{"compound": "bare Mo(110) surface", "system": "surface Mo atom (bonded to H and 10 Mo; level with the adsorbate-free surface's top heavy atom; one of 4 alike) beside reacted C2H4 (split into C2H2 (on Mo) and 2 × H (on Mo)), surface concentration Γ = 0.89 nm⁻²", "method": "r2SCAN ΔSCF on r2SCAN+rVV10 geometries", "remark": "other products may be lower", "Mo 3d5/2 BE (vs. EF, one-point calibration to experiment) [eV]": 227.72, "XPS chemical shift of Mo 3d5/2 from the substrate component [eV]": -0.18, "Mo 3d5/2 initial-state shift vs. the substrate line [eV]": -0.03, "relaxation contribution to the Mo 3d5/2 chemical shift with respect to the substrate peak [eV]": -0.15}
{"compound": "clean (100)-oriented TiN surface", "system": "Mo atom (in MoO2; bonded to 2 O, and to N of the surface) of the adsorbed product of the step MoO2Cl* → MoO2* + Cl* (earlier: MoO2Cl2 dissociates at its bond to Cl), surface concentration Γ = 0.86 nm⁻²", "method": "r2SCAN ΔSCF on r2SCAN+rVV10 geometries", "remark": "its lab check passed, but had no case like this; its calibration, in a metal, may not carry over; the product may have lower forms; less sure for a transition metal in a compound", "Mo 3d5/2 BE (vs. EF, one-point calibration to experiment) [eV]": 228.66}
{"compound": "Mo(110)/a-SiO2/Mo(110) (+1.8 O/nm²)", "system": "mean line of the regular Mo atoms inside the electrode in a stack", "method": "PBEsol ΔSCF on r2SCAN geometries", "remark": "one small model of the interface; the stack has a lower, rebuilt form", "Mo 3d5/2 BE (vs. EF, calibrated to one measured line) [eV]": 228.13}
{"compound": "Si(111) with a full monolayer of H, one bound to each top Si atom", "system": "Mo atom (in Cl2HMoO2; bonded to 2 O, H and 2 Cl, and to Si of the surface) of reacted MoO2Cl2 (split into Cl2MoO (on H and Si) and O (on Si)), surface concentration Γ = 0.87 nm⁻²", "method": "HSE06 ΔSCF on r2SCAN+rVV10 geometries", "remark": "its lab check passed, but had no case like this; its calibration, in a metal, may not carry over; other products may be lower; less sure, as electrons probably drifted into a level that the hole pulls down; less sure for a transition metal in a compound", "binding energy Eb of the molybdenum 3d5/2 level with respect to the vacuum level of the surface without adsorbates (calibrated to one measured line) [eV]": 235.10}
{"compound": "(100) surface of Si0.5Ge0.5 with each dimer capped by OH at silicon and H at germanium, the groups alternating sides along the row", "system": "Mo atom (in ClMoO2; bonded to 2 O and Cl, and to O of the surface) of the adsorbed product of the step O-H* + MoO2Cl2 → O-MoO2Cl* + HCl, surface concentration Γ = 0.82 nm⁻²", "method": "r2SCAN ΔSCF on r2SCAN+rVV10 geometries", "remark": "its lab check passed, but had no case like this; one random arrangement of the alloy; its calibration, in a metal, may not carry over; the product may have lower forms; less sure, as electrons probably drifted into a level that the hole pulls down; functionals disagree widely; less sure for a transition metal in a compound", "binding energy Eb of the molybdenum 3d5/2 level with respect to the vacuum level of the surface without adsorbates (calibrated to one measured line) [eV]": 236.16}
{"compound": "hydroxylated m-HfO2(-111) with terminal and bridging OH coverages of 2.3 and 2.3 nm⁻²", "system": "Mo atom (in C10H24MoN3; bonded to 3 N, and to 2 O of the surface) of the adsorbed product of the step O-H* + Mo(NtBu)2(NMe2)2 → O-Mo(NtBu)2(NMe2)* + HNMe2, surface concentration Γ = 0.76 nm⁻²", "method": "PBEsol ΔSCF on r2SCAN+rVV10 geometries", "remark": "its lab check passed, but had no case like this; its calibration, in a metal, may not carry over; the product may have lower forms; functionals disagree widely; less sure for a transition metal in a compound", "binding energy Eb of the molybdenum 3d5/2 level with respect to the vacuum level of the surface without adsorbates (calibrated to one measured line) [eV]": 235.46}